r2SCAN on r2SCAN+rVV10 geometries gives a surface Hf atom (bonded to 6 O, and to Cl of the adsorbate; 1.4 Å below the adsorbate-free surface's top heavy atom) beside reacted HCl (split into Cl (on Hf) and H (on O)) on amorphous HfO2 with 6.7 OH per nm² (coverage 0.84 per nm²) (remark: one small patch, and a learned potential made the glass; other products may be lower) a Bader charge on Hf in the ground state of 2.65 e and a Bader atomic charge q(Hf) in the core-hole final state, hole charge counted of 2.78 e.